DFT results

the second intermediate in the aqueous cleavage of the Si-N bond of Si(OSiH3)2(NH2)-NHSiH3 (a cluster model of silicon oxynitride) by HF2⁻, 3 further explicit waters, etchant at 1 mol/L, associative path; at this point: adduct | ωB97M-V/SMD//B3LYP-D4 | Wiberg bond index of the Si–N bond to the leaving group 0.62 | q_IAO(central Si) 1.82 e | partial charge on the leaving nitrogen from intrinsic atomic orbital analysis -1.18 e
molecule of O2 occupying an interstice of the amorphous Ga2O3 network, at a site beside a void where it rests at charge 0 as a triplet O2 molecule, with O bonded to no metal, and O bonded to no metal | r²SCAN (remark: a learned potential made the glass; not checked against measurements, and a related check on crystals missed; one site in one model) | correlation energy U including structural relaxation 0.10 eV
amorphous Al2O3 with 7.2 OH per nm², trichloro(cyclopentadienyl)hafnium adsorbed, 1.11 nm² cell | rev-vdW-DF2//r²SCAN+rVV10 (remark: not checked against measurements; includes a surface proton's move; one patch of a glass that a learned potential made; the slab has a lower form) | molecular adsorption energy, E(surface + molecule) − E(surface) − E(molecule) -1.56 eV
SiO2 on Si(110), Si dangling bond (backed by three Si, a centre of the Pb family) near the interface, 1.0 Å into the Si from interface 1 | r²SCAN (remark: one site in one model; shallow levels aren't counted) | stable charge state q for E_F = E_V (Si) 0.00 e | defect charge state with the Fermi level at the Si conduction band edge -1 e